First-principles data

Measurements on AlAs (F-43m) find a thermal conductivity of 84 W/(m K) (bulk, approximate value). We ran Boltzmann equation in r²SCAN on AlAs and found that its relative coherence contribution to the lattice thermal conductivity at 300 K (BTE, r2SCAN) is 0.00 %, its lattice thermal conductivity anisotropy ratio κ_max/κ_min at 300 K (BTE, r2SCAN) is 1.00, its 300 K lattice thermal conductivity (LTC) in the lowest-κ direction from r2SCAN Boltzmann transport calculations is 101.92 W/mK, its average frequency-normalised phonon linewidth at 300 K (Boltzmann transport, r2SCAN) is 0.30 % and its r2SCAN direction-averaged lattice thermal conductivity κ_L at 300 K is 101.9 W/mK.

We ran r²SCAN on HfTaN (#156) and found that its ΔH_f is -1.2 eV/atom.

When Ba2H2O (#72) is calculated with HSEsol, the calculated bandgap energy is 3.2 eV.

When Mg2NbN3 (#14) is calculated with DD-r²SCANH with spin-orbit coupling, the DD-r2SCANH minimum direct gap minus fundamental gap is 0.00 eV.

When SrNb8O14 (#55) (temperature: 300) is calculated with Boltzmann equation in the hybrid HSE06, the mean phonon thermal conductivity at 300 K from Boltzmann transport with the HSE06 hybrid functional is 3.75 W/mK, the lowest principal lattice thermal conductivity (LTC) at 300 K from an HSE06 phonon BTE calculation is 2.81 W/mK, the ratio of κ_L along the most conductive direction to that along the least conductive at 300 K (Boltzmann transport, HSE06) is 1.83, the average phonon linewidth-to-frequency ratio at 300 K from the Boltzmann transport equation with HSE06 is 1.69 % and the wave-like tunneling fraction of κ_L at 300 K from the Boltzmann transport equation with HSE06 is 14.65 %.

When Mg4Al3 (#191) is calculated with r²SCAN+rVV10, the shear modulus G is 24 GPa and the Young's modulus is 64 GPa.

When CaAg2SnS4 (I-42m) is calculated with HSE06, the calculated bandgap energy is 2.1 eV.

We ran HSE06 on CaAl2As2O7 (#155) and found that its total (electronic + ionic) dielectric constant is 7.

We ran r²SCAN on Th2Cu2Sn (#65) and found that its net magnetic moment μ is 0.0 Bohr magnetons per atom.

When the Th7Te12 (10-10) surface (#174) is calculated with r²SCAN+rVV10, the surface energy per unit area is 0.6 J m⁻².

We ran r²SCAN+rVV10 on AgAlTe2 (I-42d) and found that its mass density is 5.36 g/cm³, its energy above the lowest-energy combination of other phases is -32 meV per atom and its crystal binding energy relative to isolated atoms is 3.38 eV/atom.

We ran r²SCAN on Zr5Sn3N (#193) and found that its volume is 20 Å³ per atom.